DFT results

At the r2SCAN+rVV10 level, a surface O atom (bonded to 3 Zr, and to Si of the adsorbate; 0.6 Å below the adsorbate-free surface's top heavy atom) beside intact adsorbed SiH3(NiPr2) on clean monoclinic ZrO2(-111) slab (adsorbate coverage of 0.75 per nm²) shows a shortest O–Zr bond length of 2.26 angstrom, a maximum bond distance r_max(O–Zr) of 2.36 angstrom and a bond length between surface O and adsorbate Si of 1.71 angstrom.